Simulation summary

Formula; System; Theory; Remark; Quadrupole coupling C_Q of ⁷¹Ga [MHz]
amorphous indium gallium oxide with an atomic In:Ga ratio of 1:5; "Ga atom (bonded to 4 O; 3.97 Å from the defect) at an O vacancy holding one H (charge -1; as H on metal; the missing O was bonded to 3 Ga; nearest metals Ga at 2.0 Å, Ga at 2.2 Å, Ga at 2.2 Å, Ga at 3.4 Å and In at 3.5 Å)"; HSE06 on r2SCAN geometries; "such values missed their lab check; a learned potential made the glass; it may ionize in a larger cell; metals trap two of the electrons, and in HSE06 such forms are almost never as stable as charge +1"; 16.2